Computed values

With r²SCAN+rVV10, we obtain for ordered Ba3Sb0.5P1.5 (space group P21/m) a d_NN(Ba–P) of 3.12 Å and a d_NN(Ba–Sb) of 3.56 Å.
Calculations on Pt7ZnSi2 (space group I4/mmm) with r2SCAN meta-GGA yield a d_NN(Pt–Si) of 2.42 Å and a d_NN(Pt–Zn) of 2.80 Å.
With r2SCAN meta-GGA, we obtain for Li2PbCdF8 (space group Cmmm) a d_NN(Li–F) of 1.92 Å, a d_NN(Pb–F) of 2.03 Å and a d_NN(Cd–F) of 2.12 Å.
With r2SCAN meta-GGA, we obtain for Sc3Bi (space group I4/mmm) a d_NN(Sc–Bi) of 3.10 Å and a Sc–Sc nearest-neighbor distance of 3.10 Å.
Calculations on NiPd5Au2 (space group Pbam) with r2SCAN meta-GGA yield a d_NN(Ni–Pd) of 2.71 Å and a d_NN(Pd–Au) of 2.73 Å.
Calculations on K3La2SmTe6 (space group C2/m) with r²SCAN+rVV10 yield a d_NN(Sm–Te) of 3.16 Å, a d_NN(La–Te) of 3.23 Å and a d_NN(K–Te) of 3.49 Å.
Calculations on RaZnAm2S5 (space group I4/mcm) with r2SCAN meta-GGA yield a d_NN(Zn–S) of 2.30 Å, a d_NN(Am–S) of 2.76 Å and a d_NN(Ra–S) of 3.40 Å.
With r²SCAN+U, we obtain for Sr6PuO8 (space group Fm-3m) a d_NN(Pu–O) of 2.25 Å and a d_NN(Sr–O) of 2.57 Å.
With r2SCAN meta-GGA, we obtain for Sr3CaTa2O9 (space group P21/c) a d_NN(Ta–O) of 1.91 Å, a d_NN(Ca–O) of 2.26 Å and a d_NN(Sr–O) of 2.47 Å.
Calculations on TaNbW (space group C2/m) with r2SCAN meta-GGA yield a d_NN(Nb–W) of 2.77 Å and a d_NN(Ta–W) of 2.78 Å.
With r2SCAN meta-GGA, we obtain for La2Pd4Ga3 (space group Cmce) a d_NN(Pd–Ga) of 2.59 Å and a d_NN(La–Pd) of 2.96 Å.
Calculations on Sc2IrPt (space group P4/mmm) with r2SCAN meta-GGA yield a d_NN(Sc–Ir) of 2.81 Å and a d_NN(Sc–Pt) of 2.81 Å.
Calculations on Ba2MgPt3Ga4 (space group P-4m2) with r2SCAN meta-GGA yield a d_NN(Pt–Ga) of 2.59 Å, a d_NN(Mg–Ga) of 2.68 Å and a d_NN(Ba–Ga) of 3.44 Å.
With r2SCAN meta-GGA, we obtain for LiSb3O8 (space group P21/c) a d_NN(Sb–O) of 1.94 Å and a d_NN(Li–O) of 2.02 Å.
With r2SCAN meta-GGA, we obtain for SrYSn6 (space group P4/mmm) a Sn–Sn nearest-neighbor distance of 3.31 Å, a d_NN(Y–Sn) of 3.31 Å and a d_NN(Sr–Sn) of 3.39 Å.
With r2SCAN meta-GGA, we obtain for Cu9O2(PO4)4(OH)2 (space group P-1) a d_NN(H–O) of 0.99 Å, a d_NN(P–O) of 1.53 Å and a d_NN(Cu–O) of 1.91 Å.
With r2SCAN meta-GGA, we obtain for Ba2Pt6GaB (space group R-3m) a d_NN(Pt–B) of 2.16 Å, a d_NN(Pt–Ga) of 2.60 Å and a d_NN(Ba–Pt) of 3.22 Å.
With r2SCAN meta-GGA, we obtain for Ni5Ge2 (space group Cccm) a d_NN(Ni–Ge) of 2.35 Å.
Calculations on AuRh(SO4)2 (space group C2/m) with r2SCAN meta-GGA yield a d_NN(S–O) of 1.46 Å, a d_NN(Rh–O) of 2.02 Å and a d_NN(Au–O) of 2.05 Å.
Calculations on CaCoGe2O6 (space group C2/c) with r²SCAN+U yield a d_NN(Ge–O) of 1.72 Å, a d_NN(Co–O) of 2.07 Å and a d_NN(Ca–O) of 2.35 Å.
With r2SCAN meta-GGA, we obtain for V6RuIr5 (space group P2/m) a d_NN(V–Ir) of 2.63 Å and a d_NN(V–Ru) of 2.64 Å.
Calculations on CsRbTlBr3 (space group P21/m) with r²SCAN+rVV10 yield a d_NN(Tl–Br) of 3.19 Å, a d_NN(Rb–Br) of 3.40 Å and a d_NN(Cs–Br) of 3.62 Å.
With r2SCAN meta-GGA, we obtain for YScPtAg (space group P4mm) a d_NN(Sc–Pt) of 2.83 Å, a d_NN(Sc–Ag) of 2.95 Å and a d_NN(Y–Pt) of 3.03 Å.
With r²SCAN+U, we obtain for Mg6ZnVO8 (space group P4/mmm) a d_NN(Mg–O) of 2.07 Å, a d_NN(V–O) of 2.12 Å and a d_NN(Zn–O) of 2.12 Å.